formula, space group, system, measured, method, remark, result
HoFe2B2, No. 139, "(100) slab, 3.6 Å thick film", -, PBEsol+SOC, -, "density of states within about 0.2 eV of the Fermi level 1.198 states/eV per atom; largest spin moment on one atom 3.324 μB; largest orbital moment on one atom, in size 3.651 μB"
Hf2Ni9As, No. 123, "Nb substituting for Hf, substituted fraction x = 1/8", -, PET-OMat-S (machine-learned potential), -, substitution energy 1.23 eV
CuBC4N4, P-43m, "Bi substituting for C, 1 in 16", -, DFT (LDA), doubtful, net spin moment of the cell 0.333 μB; largest spin moment on one atom 0.115 μB
BN, No. 216, -, band gap 6.0 eV (cubic), DFT-HSE06, -, computed widest gap near the Fermi level 5.804 eV; computed gap between filled and empty levels 5.804 eV
CaO, P63/mmc, "(11-20) surface, 9.9 Å film", "bulk CaO (rocksalt, Fm-3m): band gap 6.9 eV", HISS, -, computed band gap 4.29 eV
ZrSnO4, No. 119, "(100) slab, 9.9 Å thick film", -, DFT-PBEsol, -, computed smallest direct gap 2.477 eV
BaGe6, No. 11, "neutral Ge vacancy defect (site 2 of 3), supercell of 28 atoms", -, DFT-r2SCAN, -, density of states within about 0.4 eV of the Fermi level 0.243 states/eV per atom
MgCu8In3, No. 156, -, -, DFT-r2SCAN, -, lattice constant a 5.042 Å; lattice constant c 7.856 Å
V3N2, R-3c, "neutral N interstitial, 40-atom cell, V-rich", -, r²SCAN+rVV10, -, formation energy 2.22 eV
L12 TaRh3, -, "Al substituting for Rh, 16.7% Al doping", -, DFT-r2SCAN, -, density of states within about 0.4 eV of the Fermi level 0.490 states/eV per atom
Rh4InSn6, No. 121, "(001) slab, 9.7 Å thick film", -, r²SCAN+SOC, -, work function 4.70 eV
Y3GaSe2, No. 71, "(010) slab, 14.4 Å thick film", -, r²SCAN+rVV10, doubtful: it includes the strain energy of another functional's geometry, surface energy 0.88 J/m2
MgNi3, No. 194, "(10-10) slab, 8.9 Å thick film", -, PBEsol+SOC, -, work function 3.97 eV
BaAu2GaGe, No. 129, -, -, PET-OMat-S (machine-learned potential), -, formation energy -0.55 eV/atom
Si8CGe7, No. 8, "neutral Si vacancy defect (site 5 of 6), supercell of 32 atoms", -, DFT-r2SCAN, doubtful: a label or description may not fit the structure that was computed, mean outward shift of the defect site's first shell of neighbours 0.379 Å
Nb3MoN4, No. 187, "C substituting for N (next to 6 Nb), 25% C doping", -, DFT-r2SCAN, -, density of states within about 0.4 eV of the Fermi level 0.328 states/eV per atom
InGaO3, No. 169, -, -, DFT-PBEsol, -, formation energy -1.68 eV/atom
ZrS2Br2, No. 2, "sheet, 2 monolayers", -, HSE06+D3(BJ), -, computed smallest direct gap 2.430 eV; hole mass (harmonic mean over directions) 2.837 m_e
Ti4Al5, I4/mmm, "neutral Al vacancy (next to 6 Al and 6 Ti), 27-atom cell, Al-rich", -, PET-OMAD-S (machine-learned potential), -, formation energy 2.13 eV
MgPb4S5, Immm, "neutral S vacancy (site 3 of 3), 30-atom cell, from the pure elements", -, SevenNet-l3i5 (machine-learned potential), -, formation energy 1.67 eV
In3Se2S2, No. 12, "(110) slab, 14.8 Å thick film", -, DFT-r2SCAN, -, mean distance to the nearest neighbour 2.593 Å; distance between the film's outermost nuclei 13.87 Å; shortest distance between two atoms 2.452 Å
Cd3S2Se, No. 186, "(10-10) slab, 10.9 Å thick film", -, DFT-HSE06, -, computed smallest direct gap 2.169 eV
delafossite CuGaO2, -, -, "a = 2.977, c = 17.171 Å (delafossite)", DFT-r2SCAN, -, lattice constant a 2.966 Å; lattice constant c 17.15 Å
Sr6GeN2, No. 12, "(110) slab, 9.5 Å thick film", -, DFT-HSE06, doubtful: it includes the strain energy of another functional's geometry, surface energy 0.40 J/m2
LaCeCoNiN, No. 74, -, -, SevenNet-l3i5 (machine-learned potential), -, volume 18.2 Å³/atom
RbLiGeF6, No. 149, "(11-20) slab, 10.4 Å thick film", -, PBEsol+D3, -, ionization potential 6.82 eV
Co2Pt3Ni2, R3m, "Au substituting for Pt (next to 3 Ni and 9 Pt), 16.7% Au", -, DFT-PBEsol, -, lattice constant a 2.657 Å; lattice constant c 44.31 Å; mean distance from the doped site to its 12 nearest neighbours 2.736 Å; change in volume per atom 1.092 %
BaSrCdAs2, No. 36, "(010) slab, 8.7 Å thick film", -, CHGNet 0.3.0+D3(BJ) (machine-learned potential), -, surface energy 0.58 J/m2
La2ScInO6, No. 14, -, -, GW (G0W0 from HSE06), -, computed widest gap near the Fermi level 5.805 eV; computed gap between filled and empty levels 5.805 eV
YAu8Al2, No. 12, "(110) slab, 4.0 Å thick film", -, SG4, -, density of states within about 0.2 eV of the Fermi level 0.348 states/eV per atom
ordered Cd0.5Hg0.5Se, No. 8, "(010) slab, 10.8 Å thick film", -, mBEEF, -, ionization potential 5.85 eV
TaPd2, No. 71, "Ag substituting for Pd, substituted fraction x = 1/18", -, DFT-PBEsol, -, density of states within about 0.4 eV of the Fermi level 0.571 states/eV per atom